crystal	symmetry	case	functional	remark	result
FeRuCo6Ni6	Amm2	-	DFT (PBEsol)	-	volume 10.6 Å³ per atom
Mg-Ag-Zn-Ga compound MgAg3ZnGa	P2_1/m, #11	(100) slab, slab thickness = 14.8 Å	HSE06 hybrid DFT	doubtful: it includes the strain energy of another functional's geometry	surface energy 0.94 J/m²
HfPt7	I4/mmm	-	PET-OMat-S (machine-learned potential)	without LO-TO splitting	highest zone-center phonon frequency 172 cm⁻¹
Fe3Ge (iron germanide)	Pm-3m, #221	Co incorporated on the Ge sublattice, 1 in every 8 substituted	SevenNet-l3i5 (machine-learned potential)	-	substitution energy 0.64 eV
La-Pd-Zn compound La2PdZn	P2_1/m, #11	Ga incorporated on the Zn sublattice, 1 in every 8 substituted	r2SCAN meta-GGA	-	substitution energy -0.57 eV
Mg2CdZn2Se5 (magnesium cadmium zinc selenide)	I-4m2, #119	-	r²SCAN-L	doubtful: it includes the strain energy of another functional's geometry	formation energy -1.00 eV per atom
Ag-Cu compound Ag3Cu4	Cm, #8	-	PET-OMAD-S (machine-learned potential)	without LO-TO splitting	highest zone-center phonon frequency 232 cm⁻¹
Ru-Co-Cu compound RuCoCu2	P4/mmm, #123	(110) slab, slab thickness = 8.8 Å	HSE06 hybrid DFT	-	net magnetic moment 0.87 μB per atom
H2FePO5	C2/c, #15	Mn incorporated on the Fe sublattice, 1 in every 4 substituted	HSE12	not the ground state	calculated widest gap near the Fermi level 4.229 eV; calculated gap between filled and empty levels 4.229 eV; net spin moment of the cell 19 μB; largest spin moment on one atom 4.233 μB
Pt3S4 (platinum sulfide)	Pm-3n, #223	-	SevenNet-l3i5 (machine-learned potential)	-	elastic constant C11 77.22 GPa; elastic constant C12 162.6 GPa; elastic constant C44 17.48 GPa; highest zone-centre vibration of the computed cell 445.9 cm⁻¹
Pd-Au-Al compound PdAuAl4	P4/mmm, #123	(101) slab, slab thickness = 13.7 Å	TM	-	calculated band gap 0.00 eV
Ti6Pb2O	P-3m1	Bi substituting for Pb, 1 in 6	rMS-RPBEl	doubtful: it includes the strain energy of another functional's geometry	substitution energy -0.06 eV
La2Y4Sn3O2 (lanthanum yttrium tin oxide)	I4/mmm, #139	(101) slab, slab thickness = 9.1 Å	DFT (PBEsol)	-	density of states within about 0.2 eV of the Fermi level 0.721 states/eV per atom
Mn2AgAl3	P4/mmm	(101) surface, 10.7 Å film	PBEsol+DMFT	-	largest lasting moment of a d shell in the paramagnet 3.607 μB; largest instantaneous moment of a d shell 3.723 μB
Sc-In-Al compound ScInAl	-	(11-20)-oriented film, around 14 angstroms thick, outermost aluminum swapped out for gallium	HSE06 hybrid DFT	-	density of states within about 0.2 eV of the Fermi level 0.365 states/eV per atom
paramelaconite (Cu4O3)	-	P incorporated on the O sublattice (site 1 of 2), 1 in every 12 substituted	r²SCAN+D3(BJ)-ATM	-	density of states within about 0.4 eV of the Fermi level 0.237 states/eV per atom; spin polarisation near the Fermi level -29.12 %; net spin moment of the cell 3.008 μB; largest spin moment on one atom 0.553 μB